## InGaZnO4 (amorphous, low density, 4.75 g/cm³), O atom (bonded to 3 In and 1 Zn; 3.31 Å from the defect) at an O vacancy (charge 0; the missing O was bonded to 1 In, 1 Ga and 1 Zn; nearest metals In at 1.6 Å, Ga at 1.7 Å, Zn at 1.8 Å, In at 3.7 Å and Zn at 4.0 Å)
HSE06 on r2SCAN geometries results
remark: such values missed their lab check; a learned potential made the glass; the sign means little, as η is near 1
nuclear quadrupole coupling constant C_Q of ¹⁷O: 2.49 MHz